Simulation summary

| crystal | symmetry | case | theory | remark | result |
|---|---|---|---|---|---|
| Cu2AuPS4 | I-42m, tetragonal | - | HSE06+D3 | - | enthalpy of formation -0.26 eV/atom |
| In2P2Se3S5 | P21, monoclinic | - | HSE06+D3 | - | calculated direct band gap 3.11 eV; calculated band gap in the presence of spin-orbit coupling 2.85 eV; volumetric mass density 3.91 g/cm³; E_hull (compound itself excluded from the hull) 26 meV atom⁻¹ |
| RbYTeSe | R3m, rhombohedral | - | r2SCAN | - | modulus of elasticity in shear 21 GPa; tensile modulus 53 GPa |
| Ca3Cu12SnO16 | C2/m, monoclinic | - | HSE06 | the magnetic order is undecided | magnetization M 0.06 μB/atom |
| K3GdI6 | C2, monoclinic | - | PBEsol, at the ground state's structure | - | estimated E_C − E_5d(Ce³⁺) 1.09 eV |
| Ca4Ta2O9 (0001) | P-3c1, trigonal | - | G₀W₀@r²SCAN, with the vacuum from r²SCAN | - | ionisation potential of the most stable crystal face from one-shot GW 5.24 eV; electron affinity χ of the lowest-energy surface from G_0W_0 -1.81 eV |
| CuScS2 | P-3m1, trigonal | - | r²SCAN+rVV10 | - | magnetization M 0.00 μB/atom |
| In2TiO5 | Pnma | - | r²SCAN+rVV10 | - | B_0 188 GPa |
| GaAl4N5 (11-20) | R3m, rhombohedral | - | r²SCAN+rVV10 | - | specific surface energy 2.59 J/m^2 |
| PtBe (210) | P213, cubic | - | r2SCAN | - | specific surface energy 1.96 J/m^2 |
| KCdZn2(BO3)2F | P-31c | - | r2SCAN | - | calculated E_g 3.39 eV |
| CaZn2P2 | P-3m1 | (01-11) surface | r2SCAN | - | specific surface energy 0.55 J/m^2 |
| Ba4Sr3O2(O2)5 | C2/c | - | HSE06 | - | calculated E_g 3.66 eV |
| LiCo2Ni | Immm, orthorhombic | - | r2SCAN | - | calculated E_g 0.00 eV |
| CsLaTh2O6 (0001) | P-3m1, trigonal | - | HSE06, as a correction to r²SCAN | - | HSE06 ionization potential of the most stable surface 2.34 eV; HSE06 electron affinity -1.78 eV |
| Ba2AsF | P21/c, monoclinic | - | evGW0 from r²SCAN | - | evGW0 direct band gap 2.63 eV |